First-principles data

Cs2PbCl2F4 (I4/mmm) was studied in r2SCAN+rVV10, where its theoretical density equals 4.91 g/cc and its cohesive energy of the solid equals 3.54 eV atom⁻¹.